PBEsol ΔSCF on r2SCAN+rVV10 geometries run on bare bixbyite Y2O3(111), surface Y atom (bonded to 6 O; 1.0 Å below the surface's top heavy atom; one of 4 alike) (remark: its lab check passed, but had no case like this; less sure for a transition metal in a compound) finished: Y 3d5/2 core-level shift with respect to the substrate line = -0.33 eV